Computed values

Within RPBE on rescaled r2SCAN geometries, cleavage through a sheet of Sb on Si sites in the (001) plane of MoSi2 in I4/mmm, no. 139 (C11b structure, Sb sheet of 2.44 nm⁻² or 1 per 4 primitive surface cells, uncharged cell, fracture plane between atomic layers spaced 1.33 Å, Si outermost on each face) (remark: not checked against measurements) is found to have a change in the rigid work of separation per Sb atom (from the pure crystal's) of -2.01 eV, a peak traction (in rigid separation, estimated at r2SCAN's peak opening) of 28.0 GPa and a relative change in the peak traction (from the pure crystal's, estimated at r2SCAN's peak opening) of -13.2 %.